DFT results

| Crystal | Symmetry | System | Theory | Remark | Result |
|---|---|---|---|---|---|
| gaseous Nb(NMe2)⁺ | - | quartet, cation of: (dimethylamido)niobium | ωB97X-D3(BJ) | - | R_Nb–N 1.873 Å |
| the reaction cyclo[CCH2CH2CHCHCH2CH2CH]* → cyclo[CCCH2CH2CHCHCH2CH2]* + H* on Ru(0001) | - | - | rev-vdW-DF2 | not checked against measurements | ΔrE for separately adsorbed species -0.56 eV |
| gaseous SnMeBr3 | - | name: tribromo(methyl)tin | ωB97M-V without VV10//ωB97X-D3(BJ) | not checked against measurements | mean static electronic polarizability ⟨α⟩ 17.5 Å³ |
| bare Mo(110) | - | one impact of a neutral 25 eV Ar atom, incident along the normal, aimed at a point 0.1 Å from the middle of the widest gap between the top atoms, on a line that passes 1.56 Å from Mo at the top and 1.72 Å from Mo at the top, slab at 0 K, depths below the host's highest atom, negative above it | r2SCAN molecular dynamics | one trajectory, not a mean | depth coordinate of the projectile at time 48.8 fs -0.06 Å; depth coordinate of the projectile at time 116.5 fs -0.93 Å; depth coordinate of the projectile at time 137.1 fs -1.59 Å; depth coordinate of the projectile at time 156.3 fs -2.24 Å; depth coordinate of the projectile at time 193.9 fs -3.54 Å |
| SiCl2I2 adspecies on the Si-terminated (011) surface of IrSi (cell axes b < a < c) | - | - | detailed balance with unit sticking on r2SCAN+rVV10//rev-vdW-DF2 | the same calculation in rev-vdW-DF2 missed its lab check on binding energies | log10(k_des/s⁻¹) at 200 °C 8.2; log10(k_des/s⁻¹) at 300 °C 9.6; log10(k_des/s⁻¹) at 400 °C 10.6 |
| free-standing (0001) film of 4 cation layers cut from hexagonal (P-3m1) La2O3 | - | indices based on a 3.9 × 3.9 × 6.1 Å unit cell, +2% in-plane biaxial strain, no adsorbates | LDA on r2SCAN+rVV10 geometries | not checked against measurements | specific surface energy (mean of both faces, relative to the equally strained crystal) 1.05 J/m2; energy relative to the bulk hexagonal (P-3m1) phase without strain 501 meV per cation; energy of the equally strained crystal that it was cut from relative to the bulk hexagonal (P-3m1) phase without strain 46.4 meV per cation; magnitude of the vacuum-level offset between the two faces 0.00 eV |
| amorphous In-Ga-Zn-O (In:Ga:Zn = 4:2:3) | - | O atom (bonded to 2 In and 2 Zn; 3.63 Å from the defect) at interstitial H (charge -1; as a hydroxyl; nearest metals Zn at 2.4 Å, In at 2.6 Å, In at 2.6 Å, In at 3.0 Å and In at 3.0 Å) | r²SCAN | not checked against measurements; a learned potential made the glass; it may ionize in a larger cell; metals trap two of the electrons, and in HSE06 such forms are almost never as stable as charge +1; includes a lasting rearrangement of the glass; without the cell's charged background, about 0.2 eV higher per unit of positive charge; with the core hole its sign may differ | O 1s XPS binding energy shift (initial-state approximation) referenced to the mean of all O sites in the defect-free film 0.13 eV; initial-state contribution to the O 1s binding energy shift, referenced to the same atom with no defect present -0.05 eV |
| substitutional O_N in the TiN(001)-electrode/a-Ta2O5/TiN(001)-electrode stack | - | depth in electrode 4.2 Å (from interface 1), coordination 6 Ti, sheet density 8.6×10¹³ cm⁻² | LAK | one site in one model; not checked against measurements | formation energy at the metal gate Fermi level, chemical potentials from O2 and N2 molecules -1.79 eV |
| amorphous InGaZnO4 of low density (4.75 g/cm³) | - | O atom (bonded to 1 In, 1 Ga and 2 Zn; 3.99 Å from the defect) at interstitial H (charge +1; as a hydroxyl; nearest metals Ga at 2.4 Å, In at 2.6 Å, Zn at 2.8 Å, Ga at 3.2 Å and Zn at 3.3 Å) | r²SCAN | not checked against measurements; a learned potential made the glass; without the cell's charged background, about 0.2 eV higher per unit of positive charge; with the core hole its sign may differ | O 1s XPS binding energy shift (initial-state approximation) referenced to the mean of all O sites in the defect-free film 0.74 eV; initial-state contribution to the O 1s binding energy shift, referenced to the same atom with no defect present 0.04 eV |
| β-Si3N4(0001) surface with 6.0 NH2 and 6.0 NH groups per nm² | - | surface N atom (bonded to 2 H, and to Si of the adsorbate; accepting an H bond from N, donating an H bond to N; 0.9 Å above the adsorbate-free surface's top heavy atom) beside reacted SiCl2 (turned into Cl2H2NSi (with NH2 from the slab, on Si)), adsorbed at a surface density of 0.67 × 10¹⁴ per cm² | r2SCAN ΔSCF on r2SCAN+rVV10 geometries | its lab check passed, but had no case like this; other products may be lower | N 1s core ionization energy (relative to the vacuum level of the surface with no adsorbate, calibrated using one experimental peak) 402.57 eV; ΔBE(N 1s) vs. the substrate peak 2.15 eV; initial-state N 1s chemical shift referenced to the substrate signal 1.32 eV; final-state relaxation term in BE(N 1s) − BE(substrate N 1s) 0.83 eV |
| 4H-SiC | - | interstitial tantalum diffusion, path: the lowest for long-range travel within one plane, charge 0 | GGA-PBEsol | not checked against measurements | barrier height for migration 1.91 eV |
| CN_ad → Cad + N_ad on Al/Co-terminated CoAl(110) | - | - | r2SCAN+rVV10//rev-vdW-DF2 | not checked against measurements; the slab's lower magnetic state isn't used | ΔrE for separately adsorbed species 0.00 eV |
| LiAl | Fd-3m | randomly placed Al atoms on Li sites, 6.2 per 100 lattice sites, or 12% of the Li sites | LDA on PBEsol geometries | a cell changed shape, which a film might not allow | density of states at the Fermi level 0.27 states/(eV atom) |
| quartz (SiO2) | P3_221 | pair made of interstitial fluorine and phosphorus replacing silicon, charge +1, spin 1/2, about C1 symmetry, nucleus: Si with 4 O at 1.59 to 1.68 Å, 1.68 Å from the atom with the most spin | PBEsol on HSE06 geometries | HSE06, which gave the structure, may spread the hole too far; the isotropic part lacks core polarization | isotropic hyperfine interaction with the ²⁹Si nucleus 19.9 MHz; anisotropic HF interaction constant b for ²⁹Si (defined by A∥ = a + 2b) -0.79 MHz |
| amorphous In-Ga-Zn oxide (In:Ga:Zn = 1:1:2) | - | Zn atom (neighbours O at 1.95, 1.98 and 2.11 Å; nearest metal Zn at 2.73 Å; 2.84 Å from the defect) with the most spin in its sphere at an O vacancy holding one H (charge 0; as H on metal; the missing O was bonded to 1 Ga and 2 Zn; nearest metals Ga at 1.8 Å, Zn at 2.1 Å, Zn at 2.7 Å, Zn at 2.8 Å and Zn at 3.7 Å) | HSE06 on r2SCAN geometries | not checked against measurements; a learned potential made the glass; it may ionize in a larger cell; the isotropic part lacks core polarization; this form is never the stable one in HSE06 | ⁶⁷Zn Fermi contact coupling constant 450 MHz; smallest-magnitude principal component of the zinc-67 hyperfine interaction 441 MHz; principal value of A(⁶⁷Zn) with the second-largest magnitude 442 MHz; largest-magnitude ⁶⁷Zn A-tensor principal component 469 MHz |
| the gas-phase reaction AlMeCl2(CO) → AlMeCl2 + CO | - | - | ωB97M(2)//PBE0-D3(BJ) | this method missed its lab check | bond dissociation enthalpy at 298 K 36.5 kJ mol⁻¹ |
| dissociation of gaseous Bi(OH)3 into Bi(OH)2 and OH | - | - | ωB97M-V//ωB97X-D3(BJ) | not checked against measurements | bond dissociation energy (BDE) at 0 K 3.35 eV |
| SiIN(CH3)2* → N(CH3)2* + SiI* on Si-terminated tetragonal MoSi2(112) | - | - | harmonic transition-state theory on optB88-vdW//rev-vdW-DF2 | the same calculation in rev-vdW-DF2 missed its lab check on barriers; the surface itself rearranges | log10 kb (s⁻¹ per site, unit coverages) at 300 °C 10.2 |
| [BiCl4(H2O)2]- in aqueous media | - | six-coordinate octahedral, total spin 0 | B3LYP-D4/C-PCM with 12 explicit outer waters | - | Bi–Cl bond length (avg.) 2.751 Å; average Bi–Ow bond distance 2.491 Å; number of solute–outer water hydrogen bonds with the solute as donor 4; number of H-bonds accepted by the solute from the outer waters 10 |
| the gas-phase reaction GaCl2(OMe) → GaCl(OMe) + Cl | - | - | a collision-limit estimate on ωB97M(2)//PBE0-D3(BJ) | not checked against measurements | log10(k∞,max/s⁻¹) at 200 °C -28.3; log10(k∞,max/s⁻¹) at 300 °C -20.4; log10(k∞,max/s⁻¹) at 400 °C -14.9 |
| amorphous Al2O3 with 7.2×10¹⁴ OH/cm² | - | tetrakis(dimethylamido)hafnium adsorbed on a full inhibitor layer of aniline (bound by aniline + OH* → C6H6N* + H2O; 4.5 per nm²), less one molecule per cell,, cell footprint 1.11 nm² | r2SCAN+rVV10 | one patch of a glass that a learned potential made; the slab has a lower form | d_min(Hf_molecule–C_inhibitor) 3.83 Å; z(Hf, precursor) − z(top heavy atom, undisturbed layer) 2.4 Å; Bader charge of the adsorbate -0.01 e |
| the gas-phase dissociation MoO2Cl2(OMe2) → MoOCl2(OMe2) + O | - | - | PBE0-D3(BJ)//ωB97X-D3(BJ) | not checked against measurements | bond dissociation energy (BDE) at 0 K 5.46 eV |
| monoclinic HfO2 | P21/c | interstitial Ir, net spin 2 μB at charge +5 and 1 μB at charge +4 | r²SCAN | an unsure charge correction; one charge would lose its carrier to a band | total mass-weighted distortion ΔQ (+5/+4) 2.22 amu^½ Å; ΔR_max between charge states +5 and +4 0.13 Å |
| monoclinic ZrO2(-111), hydroxylated (4.5 bridging OH per nm²) | - | HfCl4 adsorbed on a full inhibitor layer of (dimethylamino)trimethylsilane (bound by SiMe3(NMe2) + H* → SiC3H9* + C2H7N; 3.0 per nm²), less one molecule per cell,, 10 Pa gas pressure, 1.33 nm² cell | transition-state theory on ωB97M-V//r2SCAN+rVV10 | not checked against measurements; with estimated vibrations | log10 of the equilibrium site occupancy (fraction of sites) by the intact molecule at 250 °C, neglecting reactions 0.0 |